compound  symmetry  case  functional  remark  local p-channel spin population (PAW-sphere projection) [electrons]
ordered Hf₀.₅Zr₀.₅O₂  Pc, No. 7  N-Ga pair (N_O–Ga_Hf), polar orthorhombic phase, Hf and Zr in alternate (001) planes, charge +1, spin 1/2, on the O site with 2 Hf and 1 Zr at a mean 2.11 Å, about C1 symmetry, nucleus: O with 2 Zr at 1.97 to 2.04 Å, 2.79 Å from the atom with the most spin  HSE06  -  0.014
aluminum nitride  -  vacancy-Ge pair (V_N–Ge_Al), charge -1, spin 1/2, about Cs symmetry, nucleus: N with 3 Al at 1.87 to 1.90 Å and 1 Ge at 2.01 Å, 4.37 Å from the atom with the most spin, mean of 2 alike  HSE06  this charge is never the stable one  0.015
α-aluminum oxide  -  Y-Ga pair (Y_Al–Ga_Al), charge -1, spin 1/2, about C1 symmetry, nucleus: O with 2 Al at 1.70 to 1.78 Å and 1 Y at 2.03 Å, 2.39 Å from the atom with the most spin  HSE06  this charge is never the stable one  0.060
monoclinic HfO2  P21/c  Ca on Hf's site, charge -1, spin 1/2, about C1 symmetry, nucleus: O with 2 Hf at 2.09 to 2.20 Å and 1 Ca at 2.28 Å, with the most spin  HSE06  this charge is never the stable one  0.667
beta-gallium(III) oxide  -  Sb replacing Ga (Sb_Ga), charge +1, spin 1/2, on the Ga site with 6 O at a mean 2.00 Å, about Cs symmetry, nucleus: O with 2 Ga at 1.85 Å and 1 Sb at 2.07 Å, 2.07 Å from the atom with the most spin  HSE06  this charge is never the stable one  0.067
anatase titania  I4₁/amd, No. 141  Y-Y pair (Y_Ti–Y_Ti), charge -1, spin 1/2, about C1 symmetry, nucleus: O with 3 Ti at 1.93 to 1.97 Å, 2.76 Å from the atom with the most spin, mean of 2 alike  HSE06  -  0.018
HfSiO4  I41/amd  P on Si's site next to Ti on Hf's site, charge -3, spin 1, about C1 symmetry, nucleus: O with 1 Si at 1.61 Å, 1 Hf at 2.06 Å and 1 Ti at 2.24 Å, 2.24 Å from the atom with the most spin  HSE06  -  0.003
wurtzite GaN  P63mc  interstitial W, charge +1, spin 1/2, about Cs symmetry, nucleus: N with 3 Ga at 1.96 to 2.00 Å and 1 W at 2.15 Å, 2.15 Å from the atom with the most spin, mean of 2 alike  HSE06  -  0.035
magnesia  -  Li-B pair (Li_Mg–B_Mg), charge -1, spin 1/2, about Cs symmetry, nucleus: O with 5 Mg at 1.96 to 2.05 Å, 2.8 Å from the atom with the most spin, mean of 2 alike  HSE06  -  0.018
monoclinic zirconium dioxide  -  vacancy-Ca pair (V_O–Ca_Zr), charge -1, spin 1/2, on the O site with 3 Zr at a mean 2.09 Å, about C1 symmetry, nucleus: O with 3 Zr at 2.09 to 2.26 Å and 1 Ca at 2.34 Å, 4.54 Å from the atom with the most spin  HSE06  -  0.010
cubic yttrium sesquioxide  -  yttrium-site manganese, charge -1, spin 5/2, on the Y site with 6 O at a mean 2.28 Å, about S6 symmetry, nucleus: O with 3 Y at 2.22 to 2.29 Å and 1 Mn at 2.30 Å, 2.3 Å from the atom with the most spin, mean of 6 alike  HSE06  -  0.020